amorphous Si3N4 with 4.3 NH2 and 4.3 NH per nm², F atom (bonded to Cl; accepting an H bond from N; one of 3 alike) of intact adsorbed ClF3, coverage 0.86 per nm²; HSE06 ΔSCF on r²SCAN+rVV10 geometries (remark: not checked against measurements; one small patch, and a learned potential made the glass; the surface is metastable, as it has a lower form; at best metastable, as a reacted form is lower; less sure, as electrons probably drifted into a level that the hole pulls down); F 1s BE relative to that of F bound to Cl in ClF$_3$ vapor (1.71 Å from the adjacent heavy atom) -3.99 eV
SiI3N(C(CH3)(NCH3))(CH3) adsorbed on Ni/Si-terminated NiSi(111); rev-vdW-DF2 (remark: this method missed its lab check on binding energies; a lower, chelated state may have been missed; some starts fell apart, so it may be short-lived); adsorption free energy in the harmonic approximation at 200 °C and 10 Pa 0.45 eV; adsorption free energy in the harmonic approximation at 300 °C and 10 Pa 0.80 eV; adsorption free energy in the harmonic approximation at 400 °C and 10 Pa 1.14 eV
dissociation of Mo(NH$_3$)F* into MoF* and NH$_3$* on Mo/N-terminated β-Mo$_2$N(001); harmonic transition-state theory on rev-vdW-DF2 (remark: this method missed its lab check on barriers); log10(k$_f$/s⁻¹) at 200 °C 9.8; log10(k$_f$/s⁻¹) at 300 °C 10.2; log10(k$_f$/s⁻¹) at 400 °C 10.6
cyclo-CH$_2$CH$_2$CH$_2$CH$_2$CH$_2$ adsorption structure on RhAl(110) with Al/Rh surface termination; detailed balance with unit sticking on r²SCAN+rVV10//rev-vdW-DF2 (remark: the same calculation in rev-vdW-DF2 missed its lab check on binding energies); log₁₀ of the desorption rate coefficient in s⁻¹ at 200 °C 9.0; log₁₀ of the desorption rate coefficient in s⁻¹ at 300 °C 10.2; log₁₀ of the desorption rate coefficient in s⁻¹ at 400 °C 11.1
amorphous indium gallium zinc oxide with an atomic ratio of In:Ga:Zn = 5:1:3, In atom (with a share of the trapped electrons; neighbours O at 2.12, 2.23, 2.25, 2.25 and 2.29 Å; nearest metal Zn at 3.07 Å; 2.61 Å from the defect) at interstitial H (charge -1; as a hydroxyl; nearest metals In at 2.5 Å, In at 2.6 Å, In at 2.6 Å, In at 2.7 Å and Zn at 3.4 Å); HSE06 on r²SCAN geometries (remark: such values missed their lab check, which had only other elements; a learned potential made the glass; it may ionize in a larger cell; metals trap two of the electrons, and in HSE06 such forms are almost never as stable as charge +1; includes a lasting rearrangement of the glass; the sign means little, as η is near 1); ¹¹⁵In quadrupolar coupling constant C_Q 132 MHz; η (EFG) 0.89
Ta at the Σ11 (113)[1$\bar{1}$0] symmetric tilt grain boundary in bcc Mo, one solute atom per 0.99 nm²; RPBE (remark: only its sign in r2SCAN was checked against measurements); Rice-Wang change in work of separation per solute atom, solute left in its as-cleaved position (negative if embrittling) 0.57 eV
fully H-covered Si(111) surface (one terminal H per first-layer Si), band of the Si-H stretch of SiH bonded to three Si (the lower in wavenumber of 2 such; one mode per cell) at the reacting site after the step Si-H* + SiMe3(NMe2) → Si-SiMe3* + HNMe2, 1.2 nm² cell; PBEsol (remark: the product may have lower forms); harmonic wavenumber 2070 cm^-1
the gas-phase dissociative electron attachment e⁻ + Al(iBu)3 → Al(iBu)2⁻ + iBu; B2GP-PLYP-D3(BJ)//ωB97X-D3(BJ) (remark: not checked against measurements); 0 K thermochemical limit for the reaction 2.35 eV